Simulation summary

Na4Mg4SbP3 (space group Cm) by BLYP (remark: doubtful: it includes the strain energy of another functional's geometry) => NaMgP–NaMgSb mixing energy (P63mc endmembers as reference) 22.26 meV/atom